Ti4VCrN6 (C2/m), neutral vacant nitrogen site (next to 1 Cr, 3 Ti and 2 V), 24-atom cell
functional: r2SCAN meta-GGA
average outward movement of the atoms coordinating the defect site: 0.047 Å
maximum host-atom displacement: 0.086 Å

ZnInAsSe (R3m), (11-20) face, 8.3 Å film
functional: PET-MAD-S 1.6+D3(BJ) (machine-learned potential)
specific surface energy: 0.6 J/m2

TaIrCu4 (F-43m), lithium at the copper position, 1 in 16
functional: r2SCAN meta-GGA
length of lattice vector a: 6.701 Å
avg. dopant–NN distance (6 neighbors): 2.319 Å
per-atom volume change ΔV/V_0: -0.481 %

TeAsI (P21/m), free-standing 2D crystal, 3 layers
functional: DFT-LDA
ionization potential (IP): 5.4 eV

TiAl3, (111) film, about 11 Å thick
functional: r2SCAN meta-GGA
electronic density of states near the Fermi level (within about 0.2 eV): 0.340 states/eV per atom

V2CrB6 (P6/mmm), tantalum at the vanadium position, 1 in 12
functional: OFR2
remark: doubtful: it includes the strain energy of another functional's geometry
substitution energy E_sub: 0.5 eV

Ti4NiCu (P4/mmm)
functional: r2SCAN meta-GGA
elastic modulus C33: 172.9 GPa
elastic modulus C44: 83.51 GPa
Poisson's ratio from the Hill-averaged bulk and shear moduli: 0.312
v_L (polycrystal): 6.179 km/s
v_t (polycrystal): 3.228 km/s
θ_D from the mean sound velocity: 437.7 K

Cs2CuAuI6 (I4/mmm)
functional: HSE06 hybrid DFT
theoretical band gap: 1.6 eV

AgAl7 (P4/mmm), neutral vacant aluminum site (site 4 of 4), 32-atom cell
functional: DFT (PBEsol)
electronic density of states near the Fermi level (within about 0.4 eV): 0.389 states/eV per atom

MgLa2O4 (Cmce), (1 1 0) face, 7.5 Å film
functional: LAK
ionization potential (IP): 4.8 eV

TiIrPt2 (P4/mmm)
functional: r²SCAN+rVV10
electronic density of states near the Fermi level (within about 0.4 eV): 0.485 states/eV per atom

V2W5C2N5 (P3m1), titanium at the tungsten position (site 3 of 5), 6.67% Ti
functional: HSE06 hybrid DFT
electronic density of states near the Fermi level (within about 0.4 eV): 0.251 states/eV per atom

ordered Cs2TlRhBr0.5Cl5.5 (P4mm), far pair
functional: r2SCAN meta-GGA
pair binding energy (negative = bound): 0.039 eV

InBi (P4/nmm)
functional: DFT-LDA
theoretical band gap: 0.0 eV

YSeF (P4/nmm), chlorine at the fluorine position, 1 in 16
functional: SevenNet-l3i5 (machine-learned potential)
substitution energy E_sub: 3.2 eV

Ge7SSe5Te (Cm), neutral Ge interstitial, 42-atom cell, from the pure elements
functional: DFT-LDA
remark: doubtful: it includes the strain energy of another functional's geometry
energy of formation: 1.8 eV

Fe10Si (C2/m), (1 0 0) face, 14.9 Å film
functional: r2SCAN meta-GGA
net spin moment: 2.4 μ_B/atom

Ga3AlN4 (Pmm2), neutral Ga vacancy (site 1 of 2), 32-atom cell, from the pure elements
functional: DFT (PBEsol)
energy of formation: 7.6 eV

MgS2O7 (P-1), calcium at the magnesium position (site 1 of 2), 1 in 4
functional: r²SCAN+D3(BJ)
theoretical maximum bandgap in the neighbourhood of the Fermi energy: 6.608 eV
theoretical energy gap between occupied and unoccupied states: 6.608 eV

Sc5GeSe5 (C2/m), (1 0 0) face, 11.4 Å film
functional: HSE06 hybrid DFT
theoretical band gap: 0.0 eV

epsilon-W2C, titanium at the tungsten position, 1 in 18
functional: r2SCAN meta-GGA
substitution energy E_sub: -2.0 eV

Sc6C2Bi3 (I4/mmm)
functional: BEEF-vdW
electronic density of states near the Fermi level (within about 0.4 eV): 0.397 states/eV per atom

ordered Cd0.6Hg0.2Zn0.2S (R3m), (11-20) face, 8.1 Å film
functional: DFT (PBEsol)
ionization potential (IP): 5.9 eV

Ta5Nb2Ni6 (R-3m)
functional: DFT (PBEsol)
electronic density of states near the Fermi level (within about 0.4 eV): 0.956 states/eV per atom
G_H: 103.6 GPa
Young's modulus (Voigt–Reuss–Hill average): 270.4 GPa
elastic modulus C11: 387.7 GPa
elastic modulus C12: 159.2 GPa
elastic modulus C13: 146.9 GPa

Hf3ZrMn2GaSb2 (Amm2)
functional: HISS
remark: not the ground state; doubtful: it relaxed to a cell whose proportions differ from the given one's by over 8%
theoretical band gap: 0.0 eV

IrAl3 (Pnma)
functional: DFT (PBEsol)
electronic density of states near the Fermi level (within about 0.4 eV): 0.262 states/eV per atom

Hf3SnSe6Te2 (Cm), free-standing 2D crystal, 1 layer
functional: r²SCAN+D3(BJ)
E_f: -1.0 eV per atom

V4Co3Os (Im-3m)
functional: DFT (PBEsol)
crystallographic density D_x: 9.719 g/cc
average nearest-neighbour interatomic distance: 2.511 Å
length of lattice vector a: 5.799 Å
average distance between Co and its 8 nearest neighbours: 2.511 Å
average distance between Os and its 8 nearest neighbours: 2.511 Å

ScZr8 (P6/mmm), (10-10) face, 14.9 Å film
functional: DFT (PBEsol)
theoretical band gap: 0.0 eV

InAl2P2Sb (I-4m2)
functional: r2SCAN meta-GGA
E_f: -0.4 eV per atom

GeP, Si substituting for P in a sheet, 1 in 18
functional: DFT-LDA
E_vac − E_CBM: 5.4 eV

AlSCl, free-standing 2D crystal
functional: HSEsol
remark: doubtful
E_vac − E_CBM: 4.1 eV